Computed values

Th₂SnC₆ in P3̄m1 by DFT (r2SCAN) -> highest zone-centre vibrational wavenumber excluding the longitudinal-optical (LO) shift 1522 cm⁻¹, frequency of the lowest-lying optical mode 73 cm⁻¹, rms vibrational wavenumber 780 cm⁻¹
Tl2HgSnS4 in I-42m by DFT (r2SCAN) -> average volume per atom 26.4 A^3/atom